First-principles data

[PBEsol] ZrSi5C3Ge3 (Pm), at 8 GPa: DOS within ~0.4 eV of EF = 0.290 states/eV per atom
[PBE] TiO2 (P3121), -1.5% uniaxial strain along [0001]: average transverse strain = 0.643 %